Simulation summary

Q: What does ωB97M(2)//PBE0-D3(BJ) give for the gas-phase reaction Zn(iPr)2 → ZnH(iPr) + propene (remark: not checked against measurements)?
A: The single-step barrier height in enthalpy at 298 K is 187.8 kJ/mol.

Q: What does hybrid DFT (HSE06) give for an O atom (bonded to 1 Si at 1.63 Å and 1 Hf at 1.97 Å with an angle of 137°; bonded to the added Hf; 2.4 Å into the amorphous SiO2 from the interface) at interstitial Hf (charge +2; 1.0 Å into the amorphous SiO2 from the interface) in a stack of monoclinic HfO2(001) on amorphous SiO2 (remark: one small model of the interface; includes a wider rearrangement of the stack; atoms move off their sites)?
A: The ground-state intrinsic atomic orbital (IAO) charge on the oxygen atom is -0.81 e.

Q: What does DD-r²SCAN give for a Sn-for-Ga substitution complexed with a Zn monovacancy in InGaZnO4 (space group P2/m, No. 10) (cation-ordered phase, lowest-total-energy configuration at each defect charge) (remark: not checked against measurements)?
A: The lowest of the three principal elastic dipole components, charge -1, Fermi level pinned to the VBM (positive = lattice dilation) is 4.6 eV, the P_2 (principal elastic dipole components ordered P_1 ≤ P_2 ≤ P_3, positive = expansive), q = -1, E_F = E_VBM is 10.0 eV and the elastic dipole tensor, max. principal value (q = -1, E_F at VBM, > 0 for expansion) is 10.6 eV.

Task: estimate the optB88-vdW//r²SCAN+rVV10 result for the reaction [C6H4N3]* + Mo(CO)6 → [C6H4N3]Mo(CO)5* + CO at a full inhibitor layer of benzotriazole (bound by benzotriazole + OH* → C6H4N3* + H2O; 2.1 per nm²) on a-SiO2 (4.1 OH/nm²) (A = 1.45 nm² per cell) (remark: not checked against measurements; one patch of a glass that a learned potential made; the slab has a lower form).
Answer: ΔE, separated reactants → adsorbed products -0.31 eV and ΔE, separated reactants → separated products -0.07 eV

Q: What does HSE06 on r²SCAN+rVV10 geometries give for a free-standing (001) film of 6 cation layers cut from polar orthorhombic (Pca21) Hf0.5Zr0.5O2 (polar axis c, Hf and Zr in alternate planes, with 1 HCl taken up on each face per 26 Å² cell, faces named by its polarization as cut) (remark: not checked against measurements)?
A: The bulk energy of the parent phase with respect to monoclinic P21/c bulk is 67.1 meV per cation.

Q: What does PBE0-D3(BJ) give for the gas-phase reaction HfCp(NEtMe)3 → HfCp(NEtMe)2 + NEtMe (remark: not checked against measurements)?
A: The ΔH_diss(298 K) of the bond is 356.4 kJ/mol and the entropy of reaction, ΔS_rxn (T = 298 K, P = 1 bar) is 210 J/(mol K).

Task: estimate the ωB97M-V/SMD//B3LYP-D4 result for the aqueous cleavage of the Si-N bond of Si(NHSiH3)2(OH)-NHSiH3 (a cluster model of silicon nitride) by HF (3 further explicit waters, etchant at 1 mol/L, associative path) (remark: this method missed its lab check; the change with temperature is unreliable; ωB97M-V's Si-N barriers are far below those from measured etch rates).
Answer: free energy of activation ΔG_act (80 °C, max. rise from reactants or any prior minimum) 55.4 kJ/mol and log10 of the reaction rate per bond in 1/s from the Eyring equation at 80 °C with 1 M etchant 4.7

Task: estimate the hybrid DFT (HSE06) result for C11b MoSi2 (remark: not checked against measurements).
Answer: Fermi surface area (both spin channels included) 4.20 Å⁻², v_F (Fermi-surface average) 6.84 ×10⁵ m/s and Fermi-level DOS per atom 0.0520 states/(eV atom)

Task: estimate the HSE06-D3//r²SCAN+rVV10 result for TiI4 adsorbed on hydroxylated m-ZrO2(-111), 4.5 bridging OH nm⁻² (molecular adsorption, coverage 0.75 nm⁻²) (remark: not checked against measurements; a bond of the surface opens).
Answer: E_slab+ads − E_slab − E_ads,free -3.55 eV

Q: What does rev-vdW-DF2 give for pseudomorphic Ni on Pd(110) (remark: the same calculation in r2SCAN+rVV10 missed its lab check on wetting; the program warned about an electronic state)?
A: The cohesive energy per atom of the first monolayer on the substrate, including film–substrate bonding, vs. free atoms (positive = bound) is 4.69 eV.

Q: What does ωB97M-V//r²SCAN+rVV10 give for trisilylamine adsorbed on chlorinated monoclinic HfO2(-111), with 2.3 terminal Cl and 6.9 bridging Cl per nm² (molecular adsorption, coverage 0.76 nm⁻²) (remark: not checked against measurements)?
A: The E_slab+ads − E_slab − E_ads,free is -0.54 eV.

Task: estimate the HSE06 ΔSCF on r²SCAN+rVV10 geometries result for a C atom (in C5H13O2Si; bonded to 2 H, C and Si) of the adsorbed product of the step N-H* + Si(nPr)(OMe)3 → N-Si(nPr)(OMe)2* + MeOH on β-Si3N4 (0001) facet functionalized with NH2 at 6.0/nm² and NH at 6.0/nm² (coverage 0.67 × 10¹⁴ cm⁻²) (remark: its lab check passed, but had no case like this; the product may have lower forms).
Answer: C 1s core-level binding energy (CLBE, from the surface's pre-adsorption vacuum level, aligned to one measured peak) 288.53 eV